Computed values

Formula	Symmetry	System	Theory	V_LDA [Å^3/atom]	LDA formation energy [eV atom⁻¹]
cubic NaLi2Sn	Fm-3m, No. 225	compare: mixture	DFT-LDA	18.92	-0.350